First-principles data

formula; symmetry; system; functional; result
Ta2NbTiSi4; Pmm2; -; PBEsol; V/N 15.3 Å³ per atom
NbAg3S4; #215; -; HSE03; calculated energy band gap 2.37 eV
MoP2; #12; -; PBEsol; V/N 14.3 Å³ per atom
SrZrRu6Si4; P6/mmm; at 4 GPa; PBEsol; D(E) averaged from about 0.4 eV below to about 0.4 eV above EF 0.818 states/eV per atom